Within HSE06 hybrid DFT, chalcopyrite ZnSnN2 (I-42d) (at 7.5 GPa) is found to have a theoretical band gap of 1.37 eV.
Within WC, Ir2Co4AlGa5 (I4/mmm) is found to have a theoretical band gap of 0.00 eV.